PBEsol run on FePtNi4 [P2/m] finished: v_L (polycrystal) = 5.580 km/s, aggregate shear-wave velocity V_S = 2.967 km/s, Debye temperature derived from elastic moduli = 438.0 K
PET-OMAD-S (machine-learned potential) run on Al₂Sc₆N [Fm-3m] finished: v_L (polycrystal) = 6.742 km/s, aggregate shear-wave velocity V_S = 4.047 km/s, Debye temperature derived from elastic moduli = 500.3 K